First-principles data

formula; symmetry; method; electronic part of the relative permittivity (εel); refractive index (RI); n_max − n_min; normal-incidence reflectivity from ε∞; electronic dipole polarizability [Å³ per formula unit]
Mg₂Si₅N₈; #9; DFT-HSE06; 3.82; 1.95; 0.037; 0.104; 19.5